DFT results

Compound, Case, Theory, Remark, Result
"substrate-free HfO2 film 8 cation layers thick, cut parallel to the (112) plane of the tetragonal P42/nmc crystal", "each surface loses 1 O per 36 Å² cell and gains 2 F per O lost, hkl referred to a 3.6 × 3.6 × 5.2 Å cell", r²SCAN+rVV10, not checked against measurements; it may have no barrier to the lower form; only metastable, "deviation of the cation interplanar spacing d_1,2 from its bulk value (planes indexed from the surface, averaged over the two film surfaces) -10.2 %; deviation of the cation interplanar spacing d_2,3 from its bulk value (planes indexed from the surface, averaged over the two film surfaces) 6.5 %; deviation of the cation interplanar spacing d_3,4 from its bulk value (planes indexed from the surface, averaged over the two film surfaces) -1.4 %; deviation of the cation interplanar spacing d_4,5 from its bulk value (planes indexed from the surface, averaged over the two film surfaces) 3.2 %"
"substrate-free ZrO2 film with a thickness of 2 cation layers, cut parallel to the (001) plane of the polar Pca21 crystal", "polar axis c, each side gains 2 H2O for every 27 Å² cell, face names follow the film's polarization when cut", r²SCAN+rVV10, "not checked against measurements; the film left that phase as it relaxed, and what it became depends on the search", "relaxation of the metal-layer spacing d_1,2 compared with the bulk crystal (first layer on the positive side of the polarization) 6.2 %"